Simulation summary

monoclinic Pd5Ti2 (C2/c, No. 15) / MEAM (force field) / volume 15.0 Å³ per atom
tetragonal CoMgB (P4/nmm, No. 129) / DFT (PBEsol) / volume 11.4 Å³ per atom
InAl3Sb4 (Cm) / r2SCAN meta-GGA / volume 30.8 Å³ per atom
tetragonal BSi2P (I-42d, No. 122) / DFT (PBEsol) / volume 15.1 Å³ per atom